## Tl2TeCl4IBr (I4)
r²SCAN results
volume per atom: 32.3 Å3/atom